| crystal | space group | theory | result |
|---|---|---|---|
| B2 BeRh | - | DFT-r2SCAN | interband ε2 (0.5 eV) 19; interband ε2 (0.75 eV) 21; interband ε2 (1 eV) 12; interband ε2 (1.25 eV) 7.4; interband ε2 (1.5 eV) 5.3; interband ε2 (2 eV) 5.4 |
| Mg3Au4Sn | Im-3m | DFT-r2SCAN | interband ε2 (3 eV) 4.4; interband ε2 (5 eV) 2.4 |
| Ca<sub>3</sub>Zn<sub>2</sub>Ga<sub>9</sub> intermetallic | #71 | DFT-r2SCAN | interband ε2 (3 eV) 18; interband ε2 (5 eV) 5.3 |
| Pd<sub>7</sub>Zn<sub>3</sub> intermetallic | #12 | DFT-r2SCAN | interband ε2 (0.5 eV) 69; interband ε2 (0.75 eV) 47; interband ε2 (1 eV) 42; interband ε2 (1.25 eV) 37; interband ε2 (1.5 eV) 30; interband ε2 (2 eV) 21 |
| SrAlSn<sub>3</sub> intermetallic | #12 | DFT-r2SCAN | interband ε2 (3 eV) 16; interband ε2 (5 eV) 4.5 |
| Y2MgAl2 | Cmmm | DFT-r2SCAN | interband ε2 (3 eV) 12; interband ε2 (5 eV) 7.8 |
| Sr<sub>2</sub>Au<sub>3</sub>Ga<sub>4</sub>Bi intermetallic | #115 | DFT-r2SCAN | interband ε2 (0.5 eV) 61; interband ε2 (0.75 eV) 69; interband ε2 (1 eV) 47; interband ε2 (1.25 eV) 32; interband ε2 (1.5 eV) 25; interband ε2 (2 eV) 17 |
| Sc<sub>4</sub>B<sub>3</sub>C<sub>4</sub> | #65 | DFT-r2SCAN | interband ε2 (0.5 eV) 20; interband ε2 (0.75 eV) 16; interband ε2 (1 eV) 12; interband ε2 (1.25 eV) 9.8; interband ε2 (1.5 eV) 9.1; interband ε2 (2 eV) 8.8 |
| PdAu<sub>15</sub> intermetallic | #187 | DFT-r2SCAN | interband ε2 (3 eV) 7.8; interband ε2 (5 eV) 4.4 |
| SrZnGa2Al | I-4m2 | DFT-r2SCAN | interband ε2 (0.5 eV) 19; interband ε2 (0.75 eV) 20; interband ε2 (1 eV) 17; interband ε2 (1.25 eV) 17; interband ε2 (1.5 eV) 20; interband ε2 (2 eV) 23 |
| Y<sub>2</sub>AsSe | #141 | DFT-r2SCAN | interband ε2 (0.5 eV) 18; interband ε2 (0.75 eV) 5.6; interband ε2 (1 eV) 2.4; interband ε2 (1.25 eV) 1.2; interband ε2 (1.5 eV) 0.79; interband ε2 (2 eV) 0.67 |
| Tl<sub>4</sub>Se<sub>2</sub>S | #63 | r2SCAN+rVV10 | interband ε2 (3 eV) 8.2; interband ε2 (5 eV) 8.7 |
| Zr<sub>4</sub>PS<sub>5</sub> | #12 | DFT-r2SCAN | interband ε2 (3 eV) 7.6; interband ε2 (5 eV) 6.9 |
| HfVPt6 | P4/mmm | DFT-r2SCAN | interband ε2 (3 eV) 27; interband ε2 (5 eV) 8.6 |
| scandium manganese aluminum silicide Sc<sub>3</sub>Mn<sub>3</sub>Al<sub>7</sub>Si<sub>5</sub> | #194 | DFT-r2SCAN | interband ε2 (3 eV) 18; interband ε2 (5 eV) 14 |
| zirconium ruthenium silicide Zr<sub>3</sub>Ru<sub>5</sub>Si<sub>2</sub> | #127 | DFT-r2SCAN | interband ε2 (0.5 eV) 19; interband ε2 (0.75 eV) 18; interband ε2 (1 eV) 21; interband ε2 (1.25 eV) 22; interband ε2 (1.5 eV) 21; interband ε2 (2 eV) 26 |
| MnFe<sub>2</sub>Pt intermetallic | #139 | DFT-r2SCAN | interband ε2 (3 eV) 20; interband ε2 (5 eV) 6.6 |
| YPt3Sb | I4mm | DFT-r2SCAN | interband ε2 (0.5 eV) 26; interband ε2 (0.75 eV) 31; interband ε2 (1 eV) 22; interband ε2 (1.25 eV) 24; interband ε2 (1.5 eV) 32; interband ε2 (2 eV) 20 |
| strontium ruthenium iridium phosphide SrRuIrP<sub>2</sub> | #119 | DFT-r2SCAN | interband ε2 (0.5 eV) 14; interband ε2 (0.75 eV) 6.8; interband ε2 (1 eV) 10; interband ε2 (1.25 eV) 9.5; interband ε2 (1.5 eV) 12; interband ε2 (2 eV) 14 |
| CrRh<sub>2</sub>Pd intermetallic | #123 | DFT-r2SCAN | interband ε2 (3 eV) 19; interband ε2 (5 eV) 5.9 |
| Ni3Ge | Fm-3m | DFT-r2SCAN | interband ε2 (0.5 eV) 35; interband ε2 (0.75 eV) 25; interband ε2 (1 eV) 21; interband ε2 (1.25 eV) 17; interband ε2 (1.5 eV) 14; interband ε2 (2 eV) 12 |
| palladium silicide Pd<sub>4</sub>Si | #43 | DFT-r2SCAN | interband ε2 (3 eV) 11; interband ε2 (5 eV) 5.2 |
| D024 Al<sub>3</sub>Dy | - | DFT-r2SCAN | interband ε2 (3 eV) 22; interband ε2 (5 eV) 7.8 |
| ScNi4Sn6 | I-42m | DFT-r2SCAN | interband ε2 (0.5 eV) 88; interband ε2 (0.75 eV) 46; interband ε2 (1 eV) 28; interband ε2 (1.25 eV) 19; interband ε2 (1.5 eV) 16; interband ε2 (2 eV) 26 |
| lanthanum ruthenium boride LaRu<sub>2</sub>B<sub>6</sub> | #71 | DFT-r2SCAN | interband ε2 (3 eV) 12; interband ε2 (5 eV) 9.9 |
| barium palladium silicide Ba<sub>2</sub>Pd<sub>5</sub>Si<sub>4</sub> | #64 | DFT-r2SCAN | interband ε2 (3 eV) 8.3; interband ε2 (5 eV) 6.6 |
| scandium hafnium tin carbide Sc<sub>2</sub>Hf<sub>2</sub>Sn<sub>2</sub>C | #139 | DFT-r2SCAN | interband ε2 (0.5 eV) 23; interband ε2 (0.75 eV) 13; interband ε2 (1 eV) 18; interband ε2 (1.25 eV) 21; interband ε2 (1.5 eV) 19; interband ε2 (2 eV) 15 |
| strontium gold zinc silicide Sr<sub>2</sub>Au<sub>4</sub>Zn<sub>3</sub>Si | #115 | DFT-r2SCAN | interband ε2 (3 eV) 5.7; interband ε2 (5 eV) 4.7 |
| calcium platinum bismuth phosphide CaPt<sub>7</sub>Bi<sub>2</sub>P<sub>2</sub> | #139 | DFT-r2SCAN | interband ε2 (0.5 eV) 67; interband ε2 (0.75 eV) 37; interband ε2 (1 eV) 42; interband ε2 (1.25 eV) 41; interband ε2 (1.5 eV) 34; interband ε2 (2 eV) 25 |
| CaAuBi intermetallic | #160 | r2SCAN+rVV10 | interband ε2 (0.5 eV) 11; interband ε2 (0.75 eV) 15; interband ε2 (1 eV) 19; interband ε2 (1.25 eV) 18; interband ε2 (1.5 eV) 17; interband ε2 (2 eV) 17 |
| B2 W<sub>0.5</sub>Mo<sub>0.5</sub> | #221 | DFT-r2SCAN | interband ε2 (0.5 eV) 93; interband ε2 (0.75 eV) 46; interband ε2 (1 eV) 31; interband ε2 (1.25 eV) 23; interband ε2 (1.5 eV) 23; interband ε2 (2 eV) 23 |
| Mg<sub>3</sub>ZnGa<sub>3</sub> intermetallic | #12 | DFT-r2SCAN | interband ε2 (3 eV) 16; interband ε2 (5 eV) 3.0 |